Computed values

Task: estimate the r²SCAN result for LaCuGe2 (No. 63).
Answer: R(450 nm) 49 %, R(550 nm) 55 %, R(633 nm) 56 % and R(650 nm) 56 %

Task: estimate the r²SCAN+U result for Ba2YUO6 (No. 87).
Answer: magnetic polarization J 0.071 T

Task: estimate the r²SCAN shifted to the HSE06 gap result for YAc3P2N6 (No. 164).
Answer: ordinary refractive index at 589 nm 2.78 and index of refraction along c at a wavelength of 589 nm 2.82

Task: estimate the r²SCAN+rVV10 result for C14H38N4NiO10 (No. 2).
Answer: total magnetic moment per atom 0.03 μB per atom

Q: What does HSE give for CsCuAlF6 (No. 62)?
A: The theoretical bandgap is 4.58 eV.

Task: estimate the r²SCAN+U result for NiSn3F9 (No. 9).
Answer: Bader volume averaged over Ni sites 8.8 Å³, Bader volume averaged over Sn sites 21.5 Å³ and Bader volume averaged over F sites 15.2 Å³

Q: What does r²SCAN give for ScPt2Si3 (C2/m)?
A: The N(EF) with SOC is 0.23 per eV per atom and the atomisation energy per atom including spin-orbit effects is 5.50 eV atom⁻¹.

Q: What does r²SCAN give for Sc10Ge3Sb3 (No. 189)?
A: The Re(ε) at 633 nm is 5.0 and the ε2 at 633 nm is 16.

Q: What does r²SCAN give for Ca2Ir2ZnGe3 (Cm)?
A: The number of electrons in occupied 4p states per Ge atom is 3.1 and the normalized first moment of the occupied Ge 4p projected density of states about EF is -3.43 eV.

Q: What does r²SCAN give for Zr4AuAlN2 (No. 187)?
A: The Bader volume averaged over Zr sites is 14.1 Å³, the Bader volume averaged over Au sites is 26.2 Å³, the Bader volume averaged over Al sites is 24.3 Å³ and the Bader volume averaged over N sites is 12.5 Å³.

Q: What does r²SCAN+rVV10 give for BaAg2TiSe3S (P1)?
A: The density of states effective mass for electrons is 2.3 m₀, the effective conduction band density of states (300 K) is 8.9e+19 cm⁻³, the energy difference between the first and second conduction bands is 0.11 eV, the effective hole mass is 0.47 m₀, the hole DOS effective mass is 0.49 m₀ and the effective DOS Nv (T = 300 K) is 8.5e+18 cm⁻³.

Task: estimate the r²SCAN shifted to the HSE06 gap result for LiAmW2O8 (No. 13).
Answer: direct absorption onset at α = 1 μm⁻¹ 3.05 eV, theoretical onset–gap separation (E_onset − E_gap) 0.13 eV, direct absorption onset at α = 10 μm⁻¹ 3.19 eV, α at 589 nm (direct transitions only) 0.00 per μm and limiting efficiency of a 0.5-micrometre-thick solar cell based on the direct absorption spectrum 3.3 %

Q: What does r²SCAN give for PtB (No. 164)?
A: The B0 is 212 GPa.

Q: What does r²SCAN give for Th3Ni3Sn4 (No. 220)?
A: The number of electrons in occupied 5s states per Sn atom is 1.4, the normalized first moment of the occupied Sn 5s projected density of states about EF is -7.36 eV, the number of electrons in occupied 5p states per Sn atom is 2.7 and the normalized first moment of the occupied Sn 5p projected density of states about EF is -2.31 eV.

Task: estimate the r²SCAN result for SrPd2F11 (I4/mcm).
Answer: product of resistivity and electron mean free path along the least favourable axis 177 ×10⁻¹⁶ Ω m² and spin polarisation of the current -100 %

Q: What does r²SCAN+rVV10 give for Sc4Bi2AsTe (P2/m)?
A: The electric field gradient Vzz at As is -0.85 ×10²¹ V/m², the η of the EFG at As is 0.16, the modulus of the arsenic nuclear quadrupole coupling e²Qq/h is 6.41 MHz, the highest ν_NQR(As) is 3.22 MHz, the electric field gradient Vzz at Te is -2.96 ×10²¹ V/m² and the η of the EFG at Te is 0.26.